Computed values

MnTi2O6 in Cmmm was studied in r²SCAN, where its density equals 4.54 g cm⁻³, its formation energy with respect to competing phases equals 25 meV/atom and its cohesive energy equals 6.16 eV/atom.